According to transition-state theory on RPBE//r2SCAN+rVV10, the etch step (*Si)2(*SiH)Si(OH) + HF(g) + HF(g) → (*Si)(*SiH)SiF(OH) + *SiH + HF(g) (HF breaking the Si-Si back bond, with a second HF as the proton's relay) on Si(100)-(2×1) slab, one OH plus one H per dimer, every OH on the same row side (1.18 nm² cell) (remark: r2SCAN+rVV10 missed its lab check on barriers) has a log10 of the first-order rate constant in s⁻¹ for reaction of the adsorbed reactant at 25 °C of -13.3, a log10 of the first-order rate constant in s⁻¹ for reaction of the adsorbed reactant at 250 °C of -1.8 and a log10 of the first-order rate constant in s⁻¹ for reaction of the adsorbed reactant at 600 °C of 4.4.
At the transition-state theory on ωB97M-V//r2SCAN+rVV10 level, the reaction O-HfCl3* + H2O2 → O-HfCl2(OOH)* + HCl (co-reactant's ligand exchange; following O-H* + HfCl4 → O-HfCl3* + HCl; the grafted Hf is bonded to one O and one OH of the surface) on α-cristobalite SiO2(101) with 4.9 single silanols per nm² (1.63 nm² cell) (remark: r2SCAN+rVV10 missed its lab check on barriers; the products lie above the transition state) shows a log₁₀ of the first-order rate constant for reaction from the adsorbed state, in s⁻¹, at 400 °C of 4.2.
According to transition-state theory on HSE06-D3(BJ)//r2SCAN+rVV10, the reaction PH2* → PH* + H* (decomposition of an adsorbed fragment; the group's H moves to a surface Si atom that is two bonds from its site) at two neighbouring top atoms (Si-PH2 and bare Si) on 4H-SiC(0001) with H on all other sites (0.98 nm² cell) (remark: r2SCAN+rVV10 missed its lab check on barriers) has a log₁₀ of the first-order rate constant for barrier crossing at 1100 °C, in s⁻¹ of 11.6, a log₁₀ of the first-order rate constant for barrier crossing at 1350 °C, in s⁻¹ of 11.7 and a log₁₀ of the first-order rate constant for barrier crossing at 1600 °C, in s⁻¹ of 11.9.
At the transition-state theory on HSE06-D3(BJ)//r2SCAN+rVV10 level, the reaction CH3* + H* → CH4(g) (recombinative desorption) at the two atoms of the upper terrace's last dimer (Si-CH3 and Ge-H) on (001)-oriented silicon with an otherwise bare 2×1 surface and rebonded SB step edges (4.73 nm² cell) (remark: r2SCAN+rVV10 missed its lab check on barriers; a structure isn't fully relaxed; its electronic state is in doubt; the steps were kept buckled, though a level form with spins is lower in some methods) shows a log₁₀ of the first-order rate constant for barrier crossing at 400 °C, in s⁻¹ of -5.0, a log₁₀ of the first-order rate constant for barrier crossing at 600 °C, in s⁻¹ of -0.8, a log₁₀ of the first-order rate constant for barrier crossing at 800 °C, in s⁻¹ of 1.9 and a log₁₀ of the first-order rate constant for barrier crossing at 1000 °C, in s⁻¹ of 3.8.
According to transition-state theory on rev-vdW-DF2//r2SCAN+rVV10, the reaction O-H* + O-Hf(NEtMe)3* → (O)2Hf(NEtMe)2* + HNEtMe (later ligand exchange; following O-H* + Hf(NEtMe)4 → O-Hf(NEtMe)3* + HNEtMe; the grafted Hf is bonded to two O and one OH of the surface) on m-HfO<sub>2</sub>(001) surface hydroxylated with 7.6 bridge-bonded OH per nm² (1.06 nm² cell) (remark: r2SCAN+rVV10 missed its lab check on barriers) has a log₁₀ of the first-order rate constant for barrier crossing at 100 °C, in s⁻¹ of 8.4, a log₁₀ of the first-order rate constant for barrier crossing at 200 °C, in s⁻¹ of 9.4, a log₁₀ of the first-order rate constant for barrier crossing at 300 °C, in s⁻¹ of 10.0 and a log₁₀ of the first-order rate constant for barrier crossing at 400 °C, in s⁻¹ of 10.4.